DFT results

With rVV10, we obtain for Ga$_{4}$TeS$_{3}$ (space group P3m1, trigonal) (under biaxial strain of -0.75% in the (0001) plane) (remark: without LO-TO splitting) a highest Γ-point phonon frequency of 321 cm-1. With DFT-r2SCAN, we obtain for Pt$_{2}$CoAl$_{3}$ (space group P4/mmm, tetragonal) (uniaxial strain ε = +1.5% along [110]) (remark: without LO-TO splitting) a highest Γ-point phonon frequency of 354 cm-1. Calculations on Hf$_{2}$MoSiC$_{4}$ (space group P3m1, trigonal) with DFT-PBEsol (remark: without LO-TO splitting) yield a highest Γ-point phonon frequency of 771 cm-1. With rVV10, we obtain for GaBr$_{2}$Cl (space group P1, triclinic) (remark: without LO-TO splitting) a highest Γ-point phonon frequency of 256 cm-1. With rVV10, we obtain for Ge$_{2}$BiNbO$_{6}$ (space group R3, rhombohedral) (remark: without LO-TO splitting) a highest Γ-point phonon frequency of 658 cm-1. Calculations on Mg2HfZn3 (space group P4/mmm) with DFT-r2SCAN (remark: without LO-TO splitting) yield a highest Γ-point phonon frequency of 241 cm-1. Calculations on Ag$_{3}$AsSe$_{4}$ (space group P$\bar{4}$3m, cubic) (under biaxial strain of -1.6% in the (111) plane) with PET-OMAD-S (machine-learned potential) (remark: without LO-TO splitting) yield a highest Γ-point phonon frequency of 234 cm-1. Calculations on A15 V3Pt (space group Pm-3n) (+1.5% uniaxial strain along [110], other dimensions held) with DFT-r2SCAN (remark: without LO-TO splitting) yield a highest Γ-point phonon frequency of 264 cm-1. With PET-OMat-S (machine-learned potential), we obtain for MgIr$_{2}$Sn$_{2}$ (space group P$\bar{3}$m1, trigonal) (under biaxial strain of +1.5% in the (11$\bar{2}$0) plane) (remark: without LO-TO splitting) a highest Γ-point phonon frequency of 286 cm-1. Calculations on Sc3TiN4 (space group Cmmm) with DFT-PBEsol (remark: without LO-TO splitting) yield a highest Γ-point phonon frequency of 663 cm-1. With DFT-r2SCAN, we obtain for TaNbRu$_{4}$Co$_{2}$ (space group I4/mmm, tetragonal) (remark: without LO-TO splitting) a highest Γ-point phonon frequency of 248 cm-1. With DFT-r2SCAN, we obtain for Ta2NbSi3C6 (space group P3m1) (remark: without LO-TO splitting) a highest Γ-point phonon frequency of 797 cm-1.